- face-centered cubic La: r2SCAN+rVV10 total magnetic moment per atom 0.00 μ_B/atom
- CdSnP2 in R3m: r2SCAN+rVV10 modulus of rigidity 25 GPa, elastic modulus (E) 66 GPa